First-principles data

Task: estimate the WC result for the (010) surface of Na5LiC6 (Imm2) (18.2 Å film).
Answer: IP 4.5 eV

Q: What does revPBE give for a Li2GeWO6(11-20) slab (R-3, No. 148) (10.1 Å slab)?
A: The IP is 6.4 eV.

Task: estimate the PBEsol result for the (100) surface of YSc2InN4 (I-4m2) (9.2 Å film).
Answer: IP 3.8 eV

Q: What does HSE06@PBE give for a BiMgK(100) slab (P4/nmm, No. 129) (4.9 Å slab)?
A: The IP is 3.3 eV.

Task: estimate the PBE0@PBE result for a two-dimensional (2D) nanosheet of BiSbSTe2 (R3m, No. 160) (2-layer-thick film) (remark: doubtful).
Answer: IP 5.0 eV

Task: estimate the PBEsol result for an ordered AlP0.5As0.5(11-20) slab (R3m, No. 160) (9.9 Å slab).
Answer: IP 5.5 eV

Q: What does r2SCAN give for a two-dimensional (2D) nanosheet of ordered W0.5Mo0.5O3 (Pm, No. 6) (2-layer-thick film) (remark: doubtful)?
A: The IP is 8.1 eV.

Q: What does PBEsol give for a VPb2YO6(010) slab (Amm2, No. 38) (12.4 Å slab)?
A: The IP is 6.2 eV.